SrCaSb (space group I4/mmm) / HSE06 / computed band gap Eg 0.59 eV